Simulation summary

Task: estimate the r²SCAN ΔSCF on r²SCAN+rVV10 geometries result for a surface Al atom (bonded to 7 Al, and to N and O of the adsorbate; 0.3 Å above the adsorbate-free surface's top heavy atom) beside reacted NO (split into N (on Al) and O (on Al)) on clean Al(111) surface (coverage 0.91 per nm²) (remark: its lab check passed, but had no case like this; other products may be lower).
Answer: binding energy of the Al 2p3/2 photoemission line (zero at the Fermi level, calibrated using one measured line) 73.17 eV, ΔBE(Al 2p3/2) vs. the substrate peak 0.52 eV, initial-state contribution to the Al 2p3/2 core-level shift relative to the substrate peak 0.07 eV and final-state component of the Al 2p3/2 CLS (referenced to the substrate line) 0.45 eV

Task: estimate the PBEsol ΔSCF on r²SCAN+rVV10 geometries result for a surface Al atom (bonded to 3 N, and to Cl of the adsorbate; 1.8 Å below the adsorbate-free surface's top heavy atom) beside intact adsorbed SiMe3Cl on AlN(0001), with three F for every four top Al atoms (coverage 1.00 per nm²) (remark: its lab check passed, but had no case like this; the slab has an unscreened polarization field; the slab's own field lowers the top's lines by roughly 0.55 eV against the substrate's; its calibration, in a metal, may not carry over; at best metastable, as a reacted form is lower; a bond of the surface opens).
Answer: Al 2p3/2 core ionization energy (relative to the vacuum level of the surface with no adsorbate, calibrated using one experimental peak) 80.31 eV

Task: estimate the PBEsol ΔSCF on r²SCAN+rVV10 geometries result for a surface Al atom (bonded to 2 F and O, and to F of the adsorbate; level with the adsorbate-free surface's top heavy atom) beside reacted CF2 (split into CF (on Al and O) and F (on Al)) on amorphous Al2O3 bearing 7.2 fluorine atoms per square nanometer (coverage 0.90 per nm²) (remark: its lab check passed, but had no case like this; one small patch, and a learned potential made the glass; the surface is metastable, as it has a lower form; its calibration, in a metal, may not carry over; other products may be lower).
Answer: Al 2p3/2 core ionization energy (relative to the vacuum level of the surface with no adsorbate, calibrated using one experimental peak) 81.06 eV